Calculated properties

crystal, space group, theory, remark, k at 193 nm
cubic double perovskite AlO6Sr2Ta, -, r2SCAN meta-GGA, doubtful: two programs disagree under PBEsol, 0.835
O3Te, #182, DFT (PBEsol), doubtful: two programs disagree under PBEsol, 0.785
ScAg2SbS4, P2/m, DFT (PBEsol), -, 1.872
O12Sc6Te, #148, r2SCAN meta-GGA, doubtful: two programs disagree under PBEsol, 0.996